We ran EV93 on orthorhombic Mg3HgS4 (Pmn2_1) and found that its theoretical max. energy gap near EF is 2.803 eV and its theoretical highest occupied to lowest unoccupied eigenvalue gap is 2.803 eV.
When a (1 1 0) slab of tetragonal Au3Ag2 (P4/m) (18.0 Å film) is calculated with LDA, the N(E) within ~0.2 eV of EF is 0.260 states/eV per atom.
When the (001) surface of orthorhombic CsMnO4 (Pnma) (7.9 Å film) is calculated with r2SCAN+rVV10, the surface energy per unit area is 0.20 J/m2.
We ran HSE06+D3 on a sheet of 12H-CdI2 (P-3m1) (3 layers) and found that its average nearest-neighbor distance is 3.002 Å, its thickness between the outermost atoms is 17.52 Å and its mean interlayer d-spacing is 7.048 Å.
When a (11-20) slab of trigonal TiNb3C2P2 (P3m1) (8.1 Å film) is calculated with v2-sregTM, the N(E) within ~0.2 eV of EF is 0.540 states/eV per atom.
We ran HSE06 on C14 YbOs2 and found that its N(E) within ~0.4 eV of EF is 0.910 states/eV per atom.
We ran MACE-MPA-0 (machine-learned potential) on a nanosheet of HfZrSn2Se8 and found that its formation energy is -0.81 eV atom⁻¹.
When a (1 1 1) slab of cubic Cu2P (Fm-3m) (15.6 Å film) is calculated with r2SCAN+D3(BJ), the N(E) within ~0.2 eV of EF is 0.420 states/eV per atom.
When monoclinic Co4Pd3Pt (Cm) is calculated with PET-OMat-S (machine-learned potential), the G_VRH is 63.37 GPa, the modulus of elasticity (Hill average) is 169.5 GPa, the maximum phonon frequency at Γ (simulation cell) is 254.6 cm-1, the Poisson's ratio (Hill) is 0.337, the isotropic aggregate VP is 4.707 km/s and the polycrystalline shear wave velocity is 2.332 km/s.
When an In-for-Ge substitution in monoclinic Sr2GeO4 (P2_1/c) (1 in 4) is calculated with HSE06, the theoretical max. energy gap near EF is 2.610 eV, the theoretical highest occupied to lowest unoccupied eigenvalue gap is 2.610 eV, the total magnetic moment per cell is 1 μB and the largest single-site spin moment (m_max) is 0.586 μB.
We ran r²SCAN on a Be-for-Fe substitution (next to 4 Fe and 4 Ge) in D03 Fe3Ge (1 in 24) and found that its N(E) within ~0.4 eV of EF is 0.681 states/eV per atom, its degree of spin polarisation around EF is -45.74 %, its total magnetic moment per cell is 55.29 μB and its largest single-site spin moment (m_max) is 2.736 μB.
When monoclinic HfZrSn2S8 (P2/m) is calculated with r2SCAN+rVV10, the atomic volume is 22.9 Å³/atom.
When orthorhombic WRh (Pmma) is calculated with PBEsol, the N(E) within ~0.2 eV of EF is 0.703 states/eV per atom and the ⟨vF⟩ is 5.363 10⁵ m/s.
When Pd10Pb2BiSb (I4/mmm) is calculated with r²SCAN, the mass density is 11.77 g/cm³, the average nearest-neighbor distance is 2.746 Å, the cell parameter a is 5.758 Å, the c lattice constant is 15.40 Å, the mean separation ⟨d⟩ between antimony and its 8 closest neighbors is 2.688 Å and the mean separation ⟨d⟩ between bismuth and its 8 closest neighbors is 2.734 Å.
When a (1 0 0) slab of monoclinic Ru3Co3Ni2Al4 (P2/m) (18.2 Å film) is calculated with r²SCAN (remark: doubtful), the surface energy per unit area is 2.18 J/m2.
We ran r2SCAN+rVV10 on La2PtAl (R3m) and found that its N(E) within ~0.2 eV of EF is 0.794 states/eV per atom and its ⟨vF⟩ is 3.491 10⁵ m/s.
We ran HISS on a sheet of Sn2HfF8 (C2/m) (2 layers) (remark: doubtful) and found that its effective mass of electrons is 3.33 m_0.
We ran r2SCAN+SOC on a (10-10) slab of hexagonal LaPt2Ga (P6_3/mmc) (15.2 Å film) (remark: doubtful: it includes the strain energy of another functional's geometry) and found that its surface energy per unit area is 1.65 J/m2.
When a neutral missing Co atom in tetragonal TiCoAl (I4mm) (27-atom cell, from the pure elements) is calculated with BLYP (remark: doubtful: it includes the strain energy of another functional's geometry), the energy of formation is 0.96 eV.
When a neutral missing Ac atom in monoclinic Cs2AcLaS4 (P2/m) (32-atom cell) is calculated with RS-DDH, the theoretical max. energy gap near EF is 2.458 eV, the theoretical highest occupied to lowest unoccupied eigenvalue gap is 0.939 eV, the total magnetic moment per cell is 3 μB and the largest single-site spin moment (m_max) is 0.354 μB.
We ran r²SCAN on a (1 1 0) slab of tetragonal Mn2CoZn (P4mm) (8.0 Å film) (remark: doubtful: it includes the strain energy of another functional's geometry) and found that its surface energy per unit area is 1.71 J/m2.
When a (10-10) slab of hexagonal Sc2ZrAl6 (P6/mmm) (6.6 Å film) is calculated with r²SCAN, the surface energy per unit area is 1.40 J/m2.
We ran HISS on a (1 1 0) slab of orthorhombic BaScAgS2Se (Cmcm) (7.7 Å film) and found that its theoretical Eg (direct) is 3.268 eV.
We ran r2SCAN-L on a (1 0 0) slab of tetragonal HfRu2Si2 (I4/mmm) (8.1 Å film) and found that its theoretical E_gap is 0.00 eV.
When monoclinic NaAgV2O4F4 (P2/c) is calculated with HSEsol, the theoretical max. energy gap near EF is 3.375 eV and the theoretical highest occupied to lowest unoccupied eigenvalue gap is 3.375 eV.
We ran LDA on Zr2Zn3 (P4/mbm) and found that its N(E) within ~0.2 eV of EF is 0.399 states/eV per atom.
We ran LDA on a nanosheet of orthorhombic NbTe5 (Cmcm) (1 layer) and found that its WF is 4.38 eV.
We ran PBEsol on the (010) surface of CsNa2H2F (Immm) (6.9 Å film) and found that its ionisation energy is 4.10 eV.
We ran B3PW91 on a neutral Rb interstitial in trigonal Rb3NaRu2O8 (P-3m1) (28-atom cell) (remark: doubtful: the run may have ended in a false, metastable or unconverged electronic or spin state) and found that its theoretical max. energy gap near EF is 0.564 eV, its theoretical highest occupied to lowest unoccupied eigenvalue gap is 0.226 eV, its total magnetic moment per cell is 1 μB and its largest single-site spin moment (m_max) is 0.308 μB.
When monoclinic Hf2Ni2Zn3 (C2/m) is calculated with HISS+SOC, the N(E) within ~0.2 eV of EF is 0.382 states/eV per atom.
When an In-for-Sn substitution (next to 1 Ge, 1 Si and 2 Sn) in monoclinic Sn3Ge3Si2 (Pm) (1 in 12) is calculated with r2SCAN+SOC (remark: doubtful: it includes the strain energy of another functional's geometry), the substitution energy E_sub is 0.06 eV.
We ran GFN1-xTB (tight binding) on a neutral Sn interstitial in monoclinic SnSi4C5 (Cm) (30-atom cell) and found that its theoretical max. energy gap near EF is 0.396 eV and its theoretical highest occupied to lowest unoccupied eigenvalue gap is 0.396 eV.